First-principles data

| Formula | Symmetry | System | Functional | Calculated smallest direct gap [eV] |
|---|---|---|---|---|
| YWN₃ | #161 | P = 10 GPa | HSE | 2.514 |
| RaP₂O₆ | #162 | - | GGA-PBEsol | 4.783 |